Q: What does r²SCAN give for the titanium tin oxide Ti6Sn2O (space group #164) (remark: the magnetic order is undecided)?
A: The magnetic moment is 0.00 μB/atom.

Task: estimate the r²SCAN result for the (10-11) surface plane of BaCuSi2BS7 (space group #144) (remark: may be polar).
Answer: surface energy 0.44 J/m2

Q: What does r²SCAN give for the lead hafnium oxide PbHf2O6 (space group #136)?
A: The density is 9.32 g/cm³, the energy above competing phases is 52 meV/atom and the cohesive energy is 6.42 eV/atom.

Q: What does r2SCAN+rVV10 give for TaS2 (0001)/InTe (100), coincidence cell 3?
A: The work of separation is 0.556 J/m², the shortest distance across is 2.83 Å and the contact potential is 1.65 eV.

Task: estimate the r2SCAN+rVV10 result for LiBr (100)/PbS (100).
Answer: work of separation 0.275 J/m², shortest distance across 3.44 Å and interface dipole 0.135 eV

Q: What does r2SCAN+rVV10 give for DyH2 (111)/AlN (0001)A, coincidence cell 2?
A: The shortest distance across is 1.80 Å.

Q: What does r2SCAN+rVV10 with HSE06 band edges give for SrZnO2 (001) on a La4Ti3O12 (0001) substrate?
A: The valence offset (film less substrate) is 0.231 eV and the conduction offset (film less substrate) is -0.409 eV.

Task: estimate the PBEsol result for Ta2W2Re intermetallic (space group #139).
Answer: bulk modulus 292 GPa

Task: estimate the r2SCAN+rVV10 result for the titanium nitride Ti3N2 (space group #71) (partner: GaN(10-10)).
Answer: work of adhesion to GaN(10−10) by r2SCAN+rVV10 3.49 J/m²

Task: estimate the r2SCAN+rVV10 with HSE06 band edges result for P63/mmc Ti(0001) on R-3 MnTiO3(0001) (remark: this method failed a lab check: a barrier's change between two metals on one substrate).
Answer: electron barrier 0.652 eV and hole barrier 2.70 eV

Q: What does r2SCAN+rVV10 with HSE06 band edges give for hexagonal MoS2 (0001) on a SnNb2O6 (100) substrate?
A: The valence offset (film less substrate) is -0.0555 eV and the conduction offset (film less substrate) is -1.09 eV.

Task: estimate the r2SCAN+rVV10 result for P4/mmm TiAlN2(001) [rock salt (100)] on Fm-3m NaF(100) (remark: this method failed a lab check: work of separation).
Answer: work of separation 0.388 J/m²